{"compound": "tetragonal Cd5Te4Cl2", "space_group": "No. 115", "method": "r2SCAN+rVV10", "mass density [g/cm^3]": 5.38, "energy relative to competing phases [meV/atom]": 43, "cohesive energy per atom [eV per atom]": 2.48}
{"compound": "tetragonal ordered KHg0.5Cd0.5Sb", "space_group": "No. 115", "method": "r2SCANh", "net magnetization [Bohr magnetons per atom]": 0.0}
{"compound": "monoclinic V2OBr4", "space_group": "No. 12", "method": "r2SCAN+U+rVV10", "remark": "the magnetic order is undecided", "maximum local magnetic moment [Bohr magnetons]": 1.46, "saturation magnetization [T]": 0.28, "lowest energy among non-FM spin configurations, referenced to FM [meV per magnetic atom]": 0.0}
{"compound": "rhombohedral Li15Cu8Si8", "space_group": "No. 166", "method": "DFT-r2SCAN", "lowest plasma energy E_p over electric-field directions [eV]": 4.63, "solar absorptance of a flat surface [%]": 31, "negative of the ratio of the real to the imaginary part of the permittivity at 532 nm": 0.00, "spectral reflectance at 532 nm [%]": 5, "daylight transmittance at a film thickness of 10 nm [%]": 86, "reflectance contrast between polarisations at 532 nm [points]": 0}